DFT-PBE gives a substitutional Al impurity at the Si site in ordered Ge1.5Si1.5N4 (P-6, #174) (1 in 6) (remark: doubtful: it includes the strain energy of another functional's geometry) an energy of substitution of 1.2 eV.
PBE+D3(BJ) gives a substitutional Cr impurity at the W site in ordered W0.5Mo0.5S2 (P-6m2, #187) (1 in 4) (remark: doubtful) an energy of substitution of 0.6 eV.
PBE+D3(BJ) gives a substitutional As impurity at the Se site in HfS3SeSn (P3m1, #156) (1 in 4) an energy of substitution of 2.2 eV.
PET-OMat-S (machine-learned potential) predicts that a substitutional I impurity at the Te site (next to 1 Hf and 2 Zr) in a sheet of HfNbTe6Zr (1 in 18) has an energy of substitution of -0.3 eV.
DFT-r2SCAN gives Zn substituting for La in Ba2LaSbO6 (R-3) (1 in 4) an energy of substitution of 7.7 eV.
DFT-PBE gives Cu substituting for Ni in NiCoSi4 (R-3m) (1 in 4) an energy of substitution of 1.7 eV.
MACE-MPA-0 (machine-learned potential) gives P on a lattice site in elemental silicon-I (1 in 32) an energy of substitution of 0.0 eV.
DFT-r2SCAN gives Bi substituting for Ge (next to 1 Ge and 3 Sn) in SnGeSi (P3m1) (1 in 8) an energy of substitution of 1.2 eV.
DFT (LDA) gives Tc substituting for Re in ReNCl4 (I4) (1 in 4) (remark: doubtful: it includes the strain energy of another functional's geometry) an energy of substitution of 0.5 eV.
DFT-PBE gives a substitutional Cr impurity at the W site in ordered W0.5Mo0.5SeTe (P3m1, #156) (1 in 4) (remark: doubtful: it includes the strain energy of another functional's geometry) an energy of substitution of 0.2 eV.
DFT-PBE predicts that a substitutional In impurity at the Si site (site 4 of 8) in GeSi2 (P1, #1) (1 in 16) has an energy of substitution of 1.1 eV.
PET-MAD-S 1.6 (machine-learned potential) gives a substitutional Sb impurity at the S site in ordered MoS0.5Te1.5 (P3m1, #156) (1 in 4) (remark: doubtful: it includes the strain energy of another functional's geometry) an energy of substitution of 1.4 eV.
DFT (LDA) gives a substitutional S impurity at the Se site in palladium diselenide (PdSe2) (Pa-3, #205) (1 in 16) (remark: doubtful: it includes the strain energy of another functional's geometry) an energy of substitution of 0.0 eV.
DFT-PBEsol gives a substitutional La impurity at the Mg site (site 2 of 3) in ordered Mg0.5Zn0.5O (Cm, #8) (1 in 6) an energy of substitution of 0.4 eV.
MACE-MPA-0 (machine-learned potential) predicts that a substitutional Pb impurity at the In site in indium digermanate (In2Ge2O7) (Fd-3m, #227) (1 in 8) has an energy of substitution of 1.9 eV.
DFT-PBE gives a substitutional In impurity at the Cd site in ordered Zn0.75Cd0.25Se (P-43m, #215) (1 in 4) an energy of substitution of 1.0 eV.